Simulation summary

When WTe3O9 (P31c) is calculated with r²SCAN+rVV10, the crystal density is 6.59 g/cm³, the formation energy ΔEcp relative to the most competing phases is 22 meV atom⁻¹ and the E_coh is 4.65 eV per atom.